Computed values

SiHCH3* dissociation to CH3* + SiH* on Mo5Si3(110)-Si was studied in harmonic transition-state theory on optB88-vdW//rev-vdW-DF2 (remark: the same calculation in rev-vdW-DF2 missed its lab check on barriers), where its log10(k1/s⁻¹), forward step, T = 200 °C equals -4.3, its log10(k1/s⁻¹), forward step, T = 300 °C equals -1.4, its log10(k1/s⁻¹), forward step, T = 400 °C equals 0.6 and its log10 of the backward rate constant in site⁻¹ s⁻¹ at 300 °C and unit coverages equals 0.9.
Within harmonic transition-state theory on RPBE//rev-vdW-DF2, the elementary step SiH4* → SiH3* + H* on the Si termination of tetragonal WSi2(112) at 16.9 nm⁻² F precoverage (simulation cell of 1.24 nm² in the surface plane) (remark: the surface itself rearranges; the layer has a lower arrangement that the search missed; the layer rearranges into a higher form than its reference, and a lower one may exist; may include a further rebuilding of the surface; the reactant is unbound in this method, so this means little) is found to have a log10(k1/s⁻¹), forward step, T = 200 °C of -14.1, a log10(k1/s⁻¹), forward step, T = 300 °C of -9.8 and a log10(k1/s⁻¹), forward step, T = 400 °C of -6.8.
Within harmonic transition-state theory on rev-vdW-DF2, the reaction NH3* → NH2* + H* on Ru(10-15) precovered with 1.8 acac per nm² (1.69 nm² cell, acac: acetylacetonate) (remark: this method missed its lab check on clean surfaces' barriers) is found to have a log10(k1/s⁻¹), forward step, T = 200 °C of 2.1, a log10(k1/s⁻¹), forward step, T = 300 °C of 4.0, a log10(k1/s⁻¹), forward step, T = 400 °C of 5.3 and a log10 of the backward rate constant in site⁻¹ s⁻¹ at 300 °C and unit coverages of 0.5.
Within harmonic transition-state theory on RPBE//rev-vdW-DF2, conversion of adsorbed Mo((CH3)3CN)2(N(CH3)2)2 into Mo((CH3)3CN)2(CH3NCH2)(N(CH3)2) and an H atom, both adsorbed, on molybdenum (321) precovered by 7.8 O atoms per square nanometre (simulation cell of 1.67 nm² in the surface plane) (remark: the layer rearranges into a higher form than its reference, and a lower one may exist; it may split as it lands; may be too fast, as any rise to the separated fragments isn't counted; the reactant is unbound in this method, so this means little) is found to have a log10(k1/s⁻¹), forward step, T = 200 °C of 4.6, a log10(k1/s⁻¹), forward step, T = 300 °C of 6.1 and a log10(k1/s⁻¹), forward step, T = 400 °C of 7.2.
Within harmonic transition-state theory on RPBE//rev-vdW-DF2, the loss of one O atom from adsorbed CF2O to the Rh(100) surface, leaving CF2* and O* (remark: the reactant is unbound in this method, so this means little) is found to have a log10(k1/s⁻¹), forward step, T = 200 °C of 4.2, a log10(k1/s⁻¹), forward step, T = 300 °C of 5.7 and a log10(k1/s⁻¹), forward step, T = 400 °C of 6.9.
Within harmonic transition-state theory on rev-vdW-DF2, the reaction NiCp(NO)* → Ni(NO)* + (Cp)* on Si-terminated NiSi2(111) precovered with 5.2 CH3 per nm² (simulation cell of 1.15 nm² in the surface plane) (remark: this method missed its lab check on clean surfaces' barriers; may be too fast, as any rise to the separated fragments isn't counted) is found to have a log10(k1/s⁻¹), forward step, T = 200 °C of 1.5, a log10(k1/s⁻¹), forward step, T = 300 °C of 3.6, a log10(k1/s⁻¹), forward step, T = 400 °C of 5.1 and a log10 of the reactive uptake coefficient at 300 °C, excluding site blocking by the layer of -5.6.
Within harmonic transition-state theory on RPBE//rev-vdW-DF2, H2O* → OH* + H* on the Al-terminated D0₂₃ ZrAl3(110) surface is found to have a log10(k1/s⁻¹), forward step, T = 200 °C of 9.2, a log10(k1/s⁻¹), forward step, T = 300 °C of 9.7, a log10(k1/s⁻¹), forward step, T = 400 °C of 10.1, a log10 of the backward rate constant in site⁻¹ s⁻¹ at 300 °C and unit coverages of -0.8 and a log10 of the reaction probability per gas-surface collision at 300 °C of -3.2.
the reaction Al(CH3CH(CH2)CH3)2(Me-amd)* → Al(CH3CH(CH2)CH3)2* + Me-amd* on Al-terminated Ni2Al3(10-11) (Me-amd: N,N'-dimethylacetamidinate) was studied in harmonic transition-state theory on r2SCAN+rVV10//rev-vdW-DF2 (remark: the same calculation in rev-vdW-DF2 missed its lab check on barriers), where its log10(k1/s⁻¹), forward step, T = 200 °C equals 9.3, its log10(k1/s⁻¹), forward step, T = 300 °C equals 10.2, its log10(k1/s⁻¹), forward step, T = 400 °C equals 10.9, its log10 of the backward rate constant in site⁻¹ s⁻¹ at 300 °C and unit coverages equals 4.1 and its log10 of the reaction probability per gas-surface collision at 300 °C equals 0.0.
the surface step SiI2OC(CH3)(CHC(CH3)(O))* → SiIOC(CH3)(CHC(CH3)(O))* + I* on the Co/Si-terminated CoSi2(110) surface was studied in harmonic transition-state theory on RPBE//rev-vdW-DF2, where its log10(k1/s⁻¹), forward step, T = 200 °C equals 10.1, its log10(k1/s⁻¹), forward step, T = 300 °C equals 10.5, its log10(k1/s⁻¹), forward step, T = 400 °C equals 10.8 and its log10 of the backward rate constant in site⁻¹ s⁻¹ at 300 °C and unit coverages equals 8.7.
the reaction Si2Cl6* → SiCl2SiCl3* + Cl* on Si-terminated tetragonal MoSi2(112) precovered with 3.0 (Cp) per nm² (simulation cell of 1.65 nm² in the surface plane) was studied in harmonic transition-state theory on rev-vdW-DF2 (remark: this method missed its lab check on clean surfaces' barriers; the layer rearranges into a higher form than its reference, and a lower one may exist; the search may have missed a lower arrangement of the layer; may be too fast, as any rise to the separated fragments isn't counted), where its log10(k1/s⁻¹), forward step, T = 200 °C equals 2.7, its log10(k1/s⁻¹), forward step, T = 300 °C equals 4.5, its log10(k1/s⁻¹), forward step, T = 400 °C equals 5.8 and its log10 of the reactive uptake coefficient at 300 °C, excluding site blocking by the layer equals -7.5.
the reaction SiCl4* → SiCl3* + Cl* on Si-terminated PtSi(011) (axes b < a < c) precovered with 3.8 CH2CHCH2 per nm² (simulation cell of 1.58 nm² in the surface plane) was studied in harmonic transition-state theory on optB88-vdW//rev-vdW-DF2 (remark: the same calculation in rev-vdW-DF2 missed its lab check on clean surfaces' barriers; the barrier may be too high, as the path starts above the reactants' lowest state; the barrier may be too low, as DFT didn't follow the whole path; may be too fast, as any rise to the separated fragments isn't counted), where its log10(k1/s⁻¹), forward step, T = 200 °C equals 0.7, its log10(k1/s⁻¹), forward step, T = 300 °C equals 2.9, its log10(k1/s⁻¹), forward step, T = 400 °C equals 4.5 and its log10 of the reactive uptake coefficient at 300 °C, excluding site blocking by the layer equals -7.4.
Within harmonic transition-state theory on RPBE//rev-vdW-DF2, the reaction Ni(CH2CHCH2)(Cp)* → Ni(cyclo[CCHCHCHCH])(CH2CHCH2)* + H* on Ni/Si-terminated NiSi(111) precovered with 2.6 N(CH3)2 per nm² (1.16 nm² cell) (remark: the layer rearranges into a higher form than its reference, and a lower one may exist; the barrier may be too high, as the path starts above the reactants' lowest state; may be too fast, as any rise to the separated fragments isn't counted; the reactant is unbound in this method, so this means little) is found to have a log10(k1/s⁻¹), forward step, T = 200 °C of -0.7, a log10(k1/s⁻¹), forward step, T = 300 °C of 1.6 and a log10(k1/s⁻¹), forward step, T = 400 °C of 3.2.
the reaction Al(CH3CH(CH2)CH3)3* → Al(CH3CH(CH2)CH3)2* + CH3CH(CH2)CH3* on Al/Ni-terminated NiAl(110) precovered with 1.2 iPr-amd per nm² (1.64 nm² cell, iPr-amd: N,N'-diisopropylacetamidinate) was studied in harmonic transition-state theory on RPBE//rev-vdW-DF2 (remark: it may split as it lands; getting through the layer probably has a higher barrier; may be too fast, as any rise to the separated fragments isn't counted; the reactant is unbound in this method, so this means little), where its log10(k1/s⁻¹), forward step, T = 200 °C equals -10.4, its log10(k1/s⁻¹), forward step, T = 300 °C equals -6.8 and its log10(k1/s⁻¹), forward step, T = 400 °C equals -4.3.
Within harmonic transition-state theory on RPBE//rev-vdW-DF2, the reaction IrF6* + H* → IrF5* + HF* on Ir(211) precovered with 5.5 H per nm² (1.09 nm² cell) (remark: only an estimate, as no saddle converged; may be too fast, as any rise to the separated fragments isn't counted) is found to have a common logarithm of the rate constant of the forward reaction in s⁻¹ per site, at 200 °C and unit coverages of 3.3, a common logarithm of the rate constant of the forward reaction in s⁻¹ per site, at 300 °C and unit coverages of 5.1 and a common logarithm of the rate constant of the forward reaction in s⁻¹ per site, at 400 °C and unit coverages of 6.4.
Within harmonic transition-state theory on RPBE//rev-vdW-DF2, decomposition of adsorbed Ru(C2H5)F4 to adsorbed RuF4 and adsorbed C2H5 on Al/Ru-terminated RuAl(110) (remark: only an estimate, as no saddle converged) is found to have a log10(k1/s⁻¹), forward step, T = 200 °C of -3.0, a log10(k1/s⁻¹), forward step, T = 300 °C of -0.1, a log10(k1/s⁻¹), forward step, T = 400 °C of 1.9 and a log10 of the backward rate constant in site⁻¹ s⁻¹ at 300 °C and unit coverages of -1.0.
AlH3Cl* → AlH2Cl* + H* on Al/Cu-terminated θ-CuAl2(101) was studied in harmonic transition-state theory on rev-vdW-DF2 (remark: this method missed its lab check on barriers), where its log10(k1/s⁻¹), forward step, T = 200 °C equals 10.1, its log10(k1/s⁻¹), forward step, T = 300 °C equals 10.6, its log10(k1/s⁻¹), forward step, T = 400 °C equals 10.9 and its log10 of the backward rate constant in site⁻¹ s⁻¹ at 300 °C and unit coverages equals 7.2.
the loss of one F atom from adsorbed SiH2F to the Pt(111) surface, leaving SiH2* and F* was studied in harmonic transition-state theory on rev-vdW-DF2 (remark: this method missed its lab check on barriers; only an estimate, as no saddle converged; further bonds break past the saddle), where its log10(k1/s⁻¹), forward step, T = 200 °C equals -1.4, its log10(k1/s⁻¹), forward step, T = 300 °C equals 1.2 and its log10(k1/s⁻¹), forward step, T = 400 °C equals 3.0.
Al(CH3)Cl2* dissociating to AlCl2* + CH3* on Al/Cu-terminated η2 CuAl(001) in the b < c < a axis convention was studied in harmonic transition-state theory on optB88-vdW//rev-vdW-DF2 (remark: the same calculation in rev-vdW-DF2 missed its lab check on barriers), where its log10(k1/s⁻¹), forward step, T = 200 °C equals 5.9, its log10(k1/s⁻¹), forward step, T = 300 °C equals 7.1, its log10(k1/s⁻¹), forward step, T = 400 °C equals 7.9, its log10 of the backward rate constant in site⁻¹ s⁻¹ at 300 °C and unit coverages equals 9.4 and its log10 of the reaction probability per gas-surface collision at 300 °C equals 0.0.
the splitting of adsorbed SiF4 into adsorbed SiF3 and one fluorine adatom on Si-terminated Mo3Si(110) with silicon predeposited at an areal density of 14.8 atoms/nm² (simulation cell of 1.35 nm² in the surface plane) was studied in harmonic transition-state theory on rev-vdW-DF2 (remark: this method missed its lab check on clean surfaces' barriers; the layer has a lower arrangement that the search missed), where its log10(k1/s⁻¹), forward step, T = 200 °C equals 0.4, its log10(k1/s⁻¹), forward step, T = 300 °C equals 2.3, its log10(k1/s⁻¹), forward step, T = 400 °C equals 3.7 and its log10 of the reaction probability per gas-surface collision at 300 °C equals -10.6.
the loss of one H atom from adsorbed SiH2Br2 to the W(110) surface, leaving SiHBr2* and H* was studied in harmonic transition-state theory on rev-vdW-DF2 (remark: this method missed its lab check on barriers; it probably has a faster way to split; the saddle is mainly another motion than the bond's breaking; further bonds break past the saddle), where its log10(k1/s⁻¹), forward step, T = 200 °C equals 12.0, its log10(k1/s⁻¹), forward step, T = 300 °C equals 12.1, its log10(k1/s⁻¹), forward step, T = 400 °C equals 12.3, its log10 of the backward rate constant in site⁻¹ s⁻¹ at 300 °C and unit coverages equals 9.2 and its log10 of the reaction probability per gas-surface collision at 300 °C equals 0.0.
the reaction Rh(C2H4)2* → Rh(C2H4)* + C2H4* on Al/Rh-terminated RhAl(110) precovered with 5.9 AlCl per nm² (1.01 nm² cell) was studied in harmonic transition-state theory on rev-vdW-DF2 (remark: this method missed its lab check on clean surfaces' barriers; the barrier may be too high, as the path starts above the reactants' lowest state; the layer rearranges into a higher form than its reference, and a lower one may exist; the barrier may be too low, as DFT didn't follow the whole path), where its log10(k1/s⁻¹), forward step, T = 200 °C equals -15.5, its log10(k1/s⁻¹), forward step, T = 300 °C equals -10.4 and its log10(k1/s⁻¹), forward step, T = 400 °C equals -6.8.
decomposition of adsorbed CHCCHCHCHC to adsorbed CHCCH and adsorbed CHCHC on N/Ti-terminated TiN(100) was studied in harmonic transition-state theory on optB88-vdW//rev-vdW-DF2 (remark: the same calculation in rev-vdW-DF2 missed its lab check on barriers), where its log10(k1/s⁻¹), forward step, T = 200 °C equals -1.8, its log10(k1/s⁻¹), forward step, T = 300 °C equals 0.8, its log10(k1/s⁻¹), forward step, T = 400 °C equals 2.7 and its log10 of the backward rate constant in site⁻¹ s⁻¹ at 300 °C and unit coverages equals 8.2.
Within harmonic transition-state theory on RPBE//rev-vdW-DF2, AlH(CH3)2* → Al(CH3)2* + H* on Al-precovered Al/Ir-terminated IrAl(110) (3.9 Al/nm²) (simulation cell of 1.02 nm² in the surface plane) (remark: it may split as it lands; no saddle was found on the path) is found to have a log10(k1/s⁻¹), forward step, T = 200 °C of 12.8, a log10(k1/s⁻¹), forward step, T = 300 °C of 13.1 and a log10(k1/s⁻¹), forward step, T = 400 °C of 13.1.
the reaction Hf(NH)Cl2* → HfNCl2* + H* on Hf/N-terminated HfN(100) was studied in harmonic transition-state theory on RPBE//rev-vdW-DF2 (remark: the barrier may be too low, as DFT didn't follow the whole path), where its log10(k1/s⁻¹), forward step, T = 200 °C equals 2.9, its log10(k1/s⁻¹), forward step, T = 300 °C equals 4.6, its log10(k1/s⁻¹), forward step, T = 400 °C equals 5.8 and its log10 of the backward rate constant in site⁻¹ s⁻¹ at 300 °C and unit coverages equals 3.1.